| compound | space group | functional | remark | result |
|---|---|---|---|---|
| Ga2GeS | I-42d | r2SCAN | without LO-TO splitting | highest Γ-point phonon frequency 299 cm-1 |
| CaZr2Ag2 | I4/mmm | rev-vdW-DF2 | - | formation energy per atom 0.0 eV atom⁻¹ |